DFT results

HISS run on A15 V3Au, Ge_Au, 1 of 8 replaced finished: DOS within ~0.4 eV of EF = 0.561 states/eV per atom
DFT-PBEsol run on Ca3Au4Ge2 (C2/m), neutral V_Au (9-fold site), 36 atoms per supercell finished: DOS within ~0.4 eV of EF = 0.444 states/eV per atom
r2SCAN+rVV10 run on LaCu6In6 (C2/m), Sn_In (site 2 of 3), 1 of 12 replaced finished: DOS within ~0.4 eV of EF = 0.265 states/eV per atom
DFT-PBEsol run on TiCo6Al5 (Cmmm) finished: DOS within ~0.4 eV of EF = 0.613 states/eV per atom
vdW-DF3-opt1 run on PdAu2Ag5 (Pbam), Ni_Ag (site 1 of 3), 5% Ni substitution finished: DOS within ~0.4 eV of EF = 0.354 states/eV per atom
DFT-r2SCAN run on Ca2Pt4NiGe3 (P-4m2), neutral Ge_Pt (site 3 of 3), 30 atoms per supercell finished: DOS within ~0.4 eV of EF = 0.558 states/eV per atom
DFT-PBEsol run on FeCo2Al8 (Immm), neutral Co vacancy, 33-atom cell (remark: not the ground state; doubtful) finished: DOS within ~0.4 eV of EF = 0.361 states/eV per atom, spin polarisation near the Fermi level = -2.70 %, total spin moment per cell = 1.401 μ_B, largest atomic spin magnetic moment = 0.899 μ_B
DFT-PBEsol run on CoPt4Ni2Cu (P4mm), Mn_Ni (site 2 of 2), 25% Mn substitution finished: DOS within ~0.4 eV of EF = 1.110 states/eV per atom, spin polarisation near the Fermi level = -17.82 %, total spin moment per cell = 10.74 μ_B, largest atomic spin magnetic moment = 3.229 μ_B
DFT-HSE06 run on Ca2RuRh3Si4 (P-4m2), neutral V_Ca, 30 atoms per supercell finished: DOS within ~0.4 eV of EF = 0.320 states/eV per atom
DFT-HSE06 run on Sr2Ag3InGa4 (P-4m2), neutral V_Sr, 30 atoms per supercell finished: DOS within ~0.4 eV of EF = 0.421 states/eV per atom
DFT (LDA) run on Cu2Al3 (P-3m1), Hg_Al (11-fold site), 1 of 18 replaced finished: DOS within ~0.4 eV of EF = 0.276 states/eV per atom
DFT-HSE06 run on ZrIn2Al (I4/mmm) finished: DOS within ~0.4 eV of EF = 0.272 states/eV per atom
DFT-HSE06 run on Ti8C3N5 (P-1) finished: DOS within ~0.4 eV of EF = 0.277 states/eV per atom
BEEF-vdW run on Sc8Bi3AsTe4 (R-3m) finished: DOS within ~0.4 eV of EF = 0.569 states/eV per atom
OFR2 run on TiCu5 (F-43m) finished: DOS within ~0.4 eV of EF = 0.586 states/eV per atom
HSE12s run on Y2Cu3GaGe4 (P-4m2), neutral Ge-on-Cu antisite (4-fold site), 30-atom cell finished: DOS within ~0.4 eV of EF = 0.251 states/eV per atom